Ru self-diffusion along the coincidence interface of Ru(0001) with two sheets of graphene, near-coincidence match of 13:16 surface cells, in-plane rotation 13.9°, misfit accommodated by straining graphene -1% and -1% by rev-vdW-DF2 (remark: the same calculation in r2SCAN missed its lab check; an idealized interface; not relaxed in its magnetic state) -> Em(V_Ru) along [2-1-10] 1.91 eV, Em(V_Ru) along [01-10] 1.91 eV
intergranular self-diffusion of ruthenium along the (11-23)[1-100] symmetrical tilt boundary in its hcp phase by PBEsol (remark: the same calculation in r2SCAN missed its lab check) -> Em(V_Ru) along [1-100] 1.06 eV, Em(V_Ru) along [11-2-2] 1.13 eV, Em of the Ru self-interstitial along [1-100] 0.72 eV, Em of the Ru self-interstitial along [11-2-2] 0.72 eV
Ru self-diffusion along the coincidence interface of Ru(0001) with Ti(0001), 16:13 surface unit cells, twist angle 13.9°, in-plane strain in Ti of 2.2% and 2.2% by PBEsol (remark: the same calculation in r2SCAN missed its lab check; an idealized interface; metastable, as the host can rebuild around the defect) -> Em(V_Ru) along [2-1-10] 1.22 eV, Em(V_Ru) along [01-10] 1.22 eV, Em of the Ru self-interstitial along [2-1-10] 0.65 eV, Em of the Ru self-interstitial along [01-10] 0.65 eV